At the DFT-LDA level, W₄Rh₅Zn (P4/mmm, #123) (remark: doubtful: it includes the strain energy of another functional's geometry) shows an E_form of -0.26 eV atom⁻¹. At the HSE level, I_Te (next to 3 Cu and 2 Ti) in a sheet of Cu₂TiTe₃ (with 5.56% iodine) (remark: doubtful) shows a work function of 4.17 eV. According to HSE, the (100) surface of Fe2PtNi (I-4m2) (7.3 Å film) has a work function of 4.32 eV. According to GGA-PBEsol, Pt_In (site 1 of 2) in InSnSb (R3m, #160) (1/8 substitution) has a D(E) averaged from about 0.4 eV below to about 0.4 eV above EF of 0.442 states/eV per atom. According to optPBE-vdW, Si_Ga in Ti₆Ga₂C (Fm3̄m, #225) (1/8 substitution) has a D(E) averaged from about 0.4 eV below to about 0.4 eV above EF of 1.079 states/eV per atom and a largest local spin magnetic moment μ_spin of 0.186 μB. According to GGA-PBEsol, K_Na in NaC₂O₂ (P2₁/c, #14) (1/8 substitution) has a substitution energy E_sub of -0.07 eV. At the PET-OMAD-S (machine-learned potential) level, Sc_Pt⁰ in ScPtAl (Pnma, #62) (relative to the pure elements, supercell of 24 atoms) shows an energy of formation of 3.96 eV. At the GGA-PBEsol level, Ta₄TiC₅ (010) (Immm, #71) (slab thickness = 6.6 Å) (remark: doubtful) shows a D(E) averaged from about 0.2 eV below to about 0.2 eV above EF of 0.363 states/eV per atom. At the PET-MAD-S 1.6 (machine-learned potential) level, GaAl4InP3Sb3 (Pm) shows an E_form of -0.39 eV atom⁻¹. At the GW (G₀W₀@r2SCAN) level, Ag2Al2SSe3 (C2) shows a computed lowest direct bandgap of 2.636 eV. According to r2SCAN+D3(BJ), Sb_Te in Mg₂TeCl₂ (R3̄m, #166) (with 7.69% antimony) has an a of 3.895 Å, a c of 27.34 Å, a mean dopant–neighbour distance over the 6 closest atoms of 2.838 Å and a volume change per atom of -0.256 %. At the GGA-PBEsol level, Sn_Ga in Hf₂Zn₂Ga (P4/mbm, #127) (1/6 substitution) shows a substitution energy E_sub of 0.26 eV. According to PBEsol+DMFT, Sn substituting for Fe in FeCu4S4 (I-42m) (1 in 4) has a largest screened d-shell local moment in the paramagnetic phase of 2.945 μB and a maximum instantaneous local moment of a d shell of 3.096 μB. At the r²SCAN level, a neutral O vacancy (next to 3 Al and 1 Ti) in Al4TiGeO10 (Amm2) (48-atom cell) shows a computed largest energy gap near the Fermi level of 2.759 eV and a computed energy gap between occupied and unoccupied states of 0.885 eV. At the rev-vdW-DF2 level, V_Cu⁰ in MgCuIn₄ (I4/mcm, #140) (relative to the pure elements, supercell of 24 atoms) (remark: doubtful: it includes the strain energy of another functional's geometry) shows an energy of formation of 0.38 eV. According to WC, ordered Sc₃Hf₀.₅Zr₀.₅ (Pmm2, #25) (remark: doubtful: it includes the strain energy of another functional's geometry) has an energy relative to the composition-weighted average of Sc₃Zr and Sc₃Hf in their Pmmn forms of 0.385 meV atom⁻¹.